Simulation summary

* 4H-SiC, Y_Si defect, 4H, site Si_k, charge 0, 2S = 1, directional avg.: r2SCAN + T-matrix and Boltzmann transport (remark: this method missed its lab check; leaves out scattering by the defect's spin or reorientation; rough, as its electronic state depends on the k-points) lattice thermal conductivity at 300 K (1e17 defects/cm³) 424 W/(m K), lattice thermal conductivity at 300 K (1e18 defects/cm³) 395 W/(m K), lattice thermal conductivity at 300 K (1e19 defects/cm³) 293 W/(m K), lattice thermal conductivity at 300 K (1e20 defects/cm³) 137 W/(m K)